First-principles data

According to HSE06 on r2SCAN geometries, an O atom (bonded to 1 In and 2 Ga; 2.81 Å from the defect) at interstitial H (charge -1; as a hydroxyl; nearest metals Ga at 2.2 Å, Zn at 2.4 Å, In at 2.7 Å, Ga at 2.8 Å and Zn at 2.9 Å) in low-density amorphous InGaZnO4 (5.53 g/cm³) (remark: such values missed their lab check; a learned potential made the glass; metals trap two of the electrons, and in HSE06 such forms are almost never as stable as charge +1; includes a lasting rearrangement of the glass) has a ¹⁷O C_Q of 5.76 MHz.